Computed values

[r2SCAN with spin–orbit coupling] VMn4Al3 in P4/mmm: anisotropy constant K = -0.19 MJ/m³, MCA energy = -0.027 meV per magnetic atom
[r2SCAN] Sr2YCu2MnO7 in Ima2, orthorhombic: Curie-Weiss temperature θ_CW = -18 K
[r2SCAN] LaIrGe in Pnma, orthorhombic, 193Ir nuclear gamma resonance (NGR) spectrum: electric quadrupole splitting at the iridium nucleus = 4.08 mm/s, electric field gradient (EFG) V_zz at iridium nuclei = 26.4 ×10²¹ V/m², quadrupole asymmetry parameter for iridium = 0.08
[r2SCAN] SrScMgPt2 in I-4m2, tetragonal: electric field gradient (EFG) V_zz at platinum nuclei = -24.3 ×10²¹ V/m², quadrupole asymmetry parameter for platinum = 0.61
[r2SCAN+U] NiIrTeO6 in P-31c, trigonal: electric field gradient (EFG) V_zz at iridium nuclei = 21.0 ×10²¹ V/m², quadrupole asymmetry parameter for iridium = 0.00
[r2SCAN with spin–orbit coupling] Fe2NbGe in Fm-3m, cubic: anisotropy constant K = -0.83 MJ/m³, MCA energy = -0.14 meV per magnetic atom
[r2SCAN+rVV10 with HSE06 band edges] P63mc AlN(10-10) on I-42d CuAlS2(101): ΔE_v (AlN relative to CuAlS2) = -1.63 eV, ΔE_c (AlN relative to CuAlS2) = 0.88 eV
[r2SCAN+rVV10] Al(111) on PdSi(011) (MnP structure) (remark: this method failed its lab check): contact angle = 20 deg
[r2SCAN] Cr2AlB2 in P4/mbm (remark: The state that began with all its spins parallel has moments of quite other sizes, and lies 4.0 meV per spin above this order in r2SCAN, which is far less than in the model. So its spins don't follow the model, and none of these values can be relied on): Néel temperature = 50 K, Curie-Weiss temperature θ_CW = -46 K
[r2SCAN with spin–orbit coupling] ZrFe4Si2 in Pnnm, orthorhombic: anisotropy constant K = 0.52 MJ/m³, MCA energy = 0.077 meV per magnetic atom, anisotropy field = 1.1 T, magnetic hardness parameter κ = 0.70, theoretical limit of the magnetic energy product (BH)_max = 263 kJ/m³
[r2SCAN+rVV10] zinc germanium arsenide (100) (I-42d)/cadmium tin phosphide (100) (I-42d) interface, fit 2: dipole at the interface = 0.76 eV
[r2SCAN with HSE06 band edges] Rh2O3(II)-type In2O3, N-on-O substitution (N_{O}), Wyckoff position 8d at (0.15, 0.39, 0.4): (0/-) defect level above the top of the valence band = 2.10 eV, (0/-) defect level below the bottom of the conduction band = 0.37 eV
[r2SCAN with spin–orbit coupling] Ba2FeO3Br in P4/nmm: anisotropy constant K = -0.11 MJ/m³, MCA energy = -0.091 meV per magnetic atom
[r2SCAN] Cd3BeS4 in I-42m, tetragonal: α_V/3 at 300 K = 6.2 ppm/°C, mean α_L (300–1000 K) = 7.2 ppm/°C, full-QHA average linear expansion coefficient α at 300 K = 6.3 ppm/°C, average Gruneisen parameter at 300 K = 0.75, (∂P/∂T)_V at 300 K = 1.2 MPa/K, relative volume increase due to zero-point motion = 0.58 % of volume
[HSE06 with spin–orbit coupling] RuSbAs in Pmn2_1, orthorhombic, valence-band holes: absolute Seebeck coefficient S(T = 900 K) at doping level N = 1e+18 cm⁻³ = 232 uV/K, absolute Seebeck coefficient S(T = 900 K) at doping level N = 1e+19 cm⁻³ = 516 uV/K, absolute Seebeck coefficient S(T = 900 K) at doping level N = 1e+20 cm⁻³ = 361 uV/K, absolute Seebeck coefficient S(T = 900 K) at doping level N = 1e+21 cm⁻³ = 182 uV/K
[r2SCAN with spin–orbit coupling] TiTa3Fe4 in P4/mmm: anisotropy constant K = 0.27 MJ/m³, MCA energy = 0.048 meV per magnetic atom, anisotropy field = 2.2 T, magnetic hardness parameter κ = 1.88, theoretical limit of the magnetic energy product (BH)_max = 19 kJ/m³
[r2SCAN] ZrIrGe in Pnma, orthorhombic, 193Ir nuclear gamma resonance (NGR) spectrum: electric quadrupole splitting at the iridium nucleus = -1.37 mm/s, electric field gradient (EFG) V_zz at iridium nuclei = -8.26 ×10²¹ V/m², quadrupole asymmetry parameter for iridium = 0.69
[DD-RSH-CAM] Ti3SnO8 in Immm, orthorhombic, O vacancy (V_{O}), Wyckoff position 4i (0, 0, 0.31) (remark: further charges may be stable; By its imaginary polar vibration the perfect crystal would distort at 0 K, and these numbers are for the undistorted form): (2+/+) defect level below the bottom of the conduction band = 0.52 eV
[r2SCAN] SrZn2WN4 in I-42m, tetragonal: rms thermal displacement of Sr atoms parallel to c at 298 K = 0.115 Å, rms thermal displacement of Sr atoms normal to the c axis at 298 K = 0.077 Å, rms thermal displacement of Zn atoms parallel to c at 298 K = 0.093 Å, rms thermal displacement of Zn atoms normal to the c axis at 298 K = 0.082 Å, rms thermal displacement of W atoms parallel to c at 298 K = 0.072 Å, rms thermal displacement of W atoms normal to the c axis at 298 K = 0.057 Å
[r2SCAN] MgAl4S7 in Pmn21 (remark: signs depend on the cell's orientation): electronic contribution to the electro-optic coefficient r23 = -0.37 pm/V, electronic contribution to the electro-optic coefficient r33 = -0.06 pm/V, electronic contribution to the electro-optic coefficient r13 = -1.02 pm/V, electronic contribution to the electro-optic coefficient r51 = -1.09 pm/V, electronic contribution to the electro-optic coefficient r42 = -0.38 pm/V
[G0W0@PBE] jeppeite (K2Ti6O13) in C2/m, monoclinic, using the r²SCAN-relaxed structure: calculated smallest valence-to-conduction band separation at the same k-point = 4.62 eV; vs experiment: band gap = 3.5 eV (powder)
[r2SCAN with spin–orbit coupling] ZrRu2 in Fd-3m, cubic: anisotropy constant K = -0.40 MJ/m³, MCA energy = -0.081 meV per magnetic atom
[r2SCAN shifted to the HSE06 gap] RbCr3S3 in P6_3/m, hexagonal: α_dir(589 nm) = 6.8 per μm
[r2SCAN] Ba2Sr6Ca in C2/m: magnetization M = 0.0 μ_B/atom